Computed values

[r2SCAN+rVV10] LiSbS (P4/nmm, No. 129): E_form = -0.82 eV per atom
[the RPA on formation and cohesion (on r2SCAN's orbitals)] CuBe4Al (F-43m, No. 216): RPA cohesive energy = 3.28 eV per atom, random-phase-approximation (RPA) formation energy = -0.072 eV per atom
[r2SCAN+U] Ni2V4O9 (Cc): energy of the lowest non-altermagnetic order relative to the lowest altermagnetic order = -7.8 meV per magnetic atom
[r2SCAN+rVV10] BiScO3 (R3c, No. 161): D_calc = 7.40 g/cm3, formation energy ΔEcp relative to the most competing phases = 21 meV per atom, cohesive energy Ec = 5.67 eV per atom
[derived from DFT (r2SCAN)] HgCd2Te3 (Cc, No. 9): starting DFT (r2SCAN) gap for G0W0 = 0.64 eV
[r2SCAN+rVV10] InGeTe (R-3m, No. 166): G = 19 GPa, modulus of elasticity = 46 GPa
[r²SCAN] Zr3N (P6322, No. 182): D_calc = 6.52 g/cm3, formation energy ΔEcp relative to the most competing phases = -3 meV per atom, cohesive energy Ec = 6.50 eV per atom, D(EF) = 0.39 per eV per atom
[r2SCAN+U] FeO (P-1, No. 2): G = 60 GPa, modulus of elasticity = 162 GPa; vs measured: FeO (wüstite, Fm-3m): shear modulus 47 GPa (298 K, polycrystalline average)